DFT results

C [#227], substitutional Mg dopant paired with a substitutional Sn dopant, charge +1, spin 1/2, about Cs symmetry, nucleus: C with 3 C at 1.49 to 1.61 Å, 1 Mg at 1.85 Å and 1 Sn at 2.31 Å, 3.09 Å from the atom with the most spin by r2SCAN on HSE06 geometries → atomic spin population (Voronoi partitioning) -0.011 electrons
decomposition of surface-bound CH3CH2I to surface-bound CH3CHI and H on Ru(0001) with 9.8 coadsorbed O atoms per nm², lateral cell area: 1.02 nm² by rev-vdW-DF2 (remark: this method missed its lab check on clean surfaces' barriers; the layer rearranges into a higher form than its reference, and a lower one may exist; any barrier to entering the layer is left out) → apparent activation energy relative to the gas-phase reactant 0.11 eV
reaction SiH3CH3* → CH3* + SiH3* on Si-terminated C54-TiSi2(111) precovered with 4.4 CH3CH(CH3)O per nm², lateral cell area: 1.36 nm² by optB88-vdW//rev-vdW-DF2 (remark: the same calculation in rev-vdW-DF2 missed its lab check on clean surfaces' barriers; the layer has a lower arrangement that the search missed; the surface itself rearranges; counts from the reactant's rearranged layer; the top may be too high, as its layer is in a higher form than the reactant's; the search may have missed a lower arrangement of the layer) → apparent activation energy relative to the gas-phase reactant 1.75 eV
interstitial H near the interface of SiO2 on Ge(001), 5.6 Å into the amorphous SiO2 from interface 2, bonded to 1 O at charge +1, bonded to 1 Si at charge -1 by DFT-HSE06 (remark: one site in one model) → net magnetic moment (spin only) in charge state -1 0.00 Bohr magnetons, length of the shortest bond formed by the H atom, with Si, charge state -1 1.464 Å, intrinsic atomic orbital (IAO) partial charge of H in charge state -1 -0.19 e